First-principles data

LaSi2TaO8 in I-4m2; DFT-HSE06; theoretical energy gap 4.60 eV
Zr3Ir2CuAl3 in P-62m; DFT-PBEsol; theoretical energy gap 0.00 eV
ZnPb3S3Se in R3m, in the SnPb3S3Se lattice; HISS (remark: doubtful: a control may not isolate what it is meant to, or may not be quite as described); theoretical energy gap 1.31 eV
MgZnO2 in P-4m2, -1.5% biaxial strain in the (001) plane; r2SCAN0; theoretical energy gap 4.48 eV [lab value: Mg0.5Zn0.5O (alloy): band gap = 4.5 eV (film, metastable solid solution)]
zincblende CdSe in F-43m, uniaxially strained by +1.5% along [110]; DFT-HSE06; theoretical energy gap 1.43 eV [lab value: unstrained CdSe (zincblende, F-43m): band gap = 1.7 eV (300 K)]
K2AuF in R-3m, in the Rb2AuF lattice; DFT-HSE06; theoretical energy gap 2.10 eV
Cd2Pb2SeTe3 in P3m1; DFT-HSE06; theoretical energy gap 1.83 eV
K2GeBr4 in C2/m, +0.5% biaxial strain in the (001) plane; DFT-PBEsol; theoretical energy gap 2.21 eV